First-principles data

Calculations on the reaction O-H* + GaCl3 → O-GaCl2* + HCl on amorphous SiO2 with 4.1×10¹⁴ OH/cm² (at a gas pressure of 10 Pa, in a 1.45 nm² simulation cell) with transition-state theory on HSE06-D3(BJ)//r2SCAN+rVV10 (remark: r2SCAN+rVV10 missed its lab check on sticking probabilities; one patch of a glass that a learned potential made; the adsorbed and transition states count from slightly different forms of the surface; the reference surface relaxed to a lower form; the slab has a lower form) yield an Arrhenius activation energy at 250 °C, relative to the adsorbed state of 0.77 eV and a log k (base 10, k in s⁻¹) for the surface reaction from the adsorbed state at 250 °C of 4.4.